Within r2SCAN+U, YCuO$_2$ (#59) is found to have a calculated energy gap of 1.26 eV. In experiments on YCuO2 (phase not stated), the optical gap is 3.5 eV.

ZnMo$_2$O$_7$ (#4) was studied in HSE06 hybrid DFT, where its calculated energy gap equals 4.86 eV.

Within r2SCAN0, Sr15LaAcHf15O48 (P1) is found to have a calculated energy gap of 6.77 eV.

Within r2SCAN meta-GGA, Ni$_3$CuGa$_6$ (#156) is found to have a calculated energy gap of 0.00 eV.

Zr$_2$O (#141) was studied in r2SCAN meta-GGA, where its calculated energy gap equals 0.00 eV.

Within HSE06 hybrid DFT, Sm$_3$Al$_3$V$_2$O$_{12}$ (#230) (remark: 4f levels left out) is found to have a calculated energy gap of 3.19 eV.

Within HSE06 hybrid DFT, strontium sulfate (#88) is found to have a calculated energy gap of 7.97 eV.

ScCrV$_3$MoO$_9$ (#147) was studied in HSE06 hybrid DFT, where its calculated energy gap equals 2.12 eV.

Within HSE06 hybrid DFT, Pb15NiS32 (C2) is found to have a calculated energy gap of 0.79 eV.

Within HSE06 hybrid DFT, BaCa3Cu4N4 (P-42m) is found to have a calculated energy gap of 0.90 eV.

Within HSE06 hybrid DFT, LaDyO3 (Pnma) (remark: 4f levels left out) is found to have a calculated energy gap of 6.31 eV.

NaY$_{11}$Zr$_3$TcO$_{24}$ (#1) was studied in HSE06 hybrid DFT, where its calculated energy gap equals 2.99 eV.

Ga$_{27}$As$_{25}$N$_2$ (#1) was studied in HSE06 hybrid DFT, where its calculated energy gap equals 0.80 eV.

Within HSE06 with spin-orbit coupling, CsPt$_2$Ga (#122) is found to have a calculated energy gap of 0.00 eV.

Within HSE06 hybrid DFT, AgMgCdAlS$_4$ (#82) is found to have a calculated energy gap of 2.94 eV.

Within HSE06 hybrid DFT, Ba$_2$ZnAlF$_9$ (#62) is found to have a calculated energy gap of 8.34 eV.

Within HSE06 hybrid DFT, MgZnTeSe (#160) is found to have a calculated energy gap of 2.14 eV.

KGe$_{30}$MoTe$_8$Se$_{24}$ (#8) was studied in r2SCAN+rVV10, where its calculated energy gap equals 0.10 eV.

PbMn$_8$Si$_{15}$O$_{40}$ (#2) was studied in r2SCAN+U, where its calculated energy gap equals 3.02 eV.

Within HSE06 hybrid DFT, AlRhO$_3$ (#161) is found to have a calculated energy gap of 3.65 eV.

Within r2SCAN meta-GGA, Sr$_2$ZnHfO$_5$ (#46) is found to have a calculated energy gap of 3.44 eV.

Within r2SCAN meta-GGA, Ni$_{13}$Pd$_4$Zn$_2$In$_5$N$_4$ (#123) is found to have a calculated energy gap of 0.00 eV.

Within HSE06 hybrid DFT, BaBi$_2$S$_4$ (#62) is found to have a calculated energy gap of 2.09 eV.

Within HSE06 hybrid DFT, tantalum pentoxide (#15) is found to have a calculated energy gap of 4.67 eV. As measured, Ta2O5 (phase not stated) has a band gap of 4.2 eV (300 K).

Ag2MgSiS4 (I-4) was studied in HSE06 hybrid DFT, where its calculated energy gap equals 2.94 eV.

Sr3Al2Hf2SiO12 (I41/acd) was studied in HSE06 hybrid DFT, where its calculated energy gap equals 5.81 eV.

Within r2SCAN meta-GGA, Li2Co12Ni7 (P-3m1) is found to have a calculated energy gap of 0.00 eV.

Within G0W0 with spin-orbit coupling, HgZn$_2$BeTe$_4$ (#111) is found to have a calculated energy gap of 1.72 eV.

Within GW (G0W0@r2SCAN), Na$_7$Ga$_9$S$_{16}$ (#1) (start: r²SCAN) is found to have a calculated energy gap of 3.74 eV.

Within HSE06 hybrid DFT, GeSi$_4$C$_5$ (#4) is found to have a calculated energy gap of 3.23 eV.

Within DFT (PBEsol), CaLaCo$_2$Al$_4$ (#11) is found to have a calculated energy gap of 0.00 eV.

Within HSE06 hybrid DFT, Sr$_4$Co$_3$O$_{10}$ (#14) is found to have a calculated energy gap of 2.50 eV.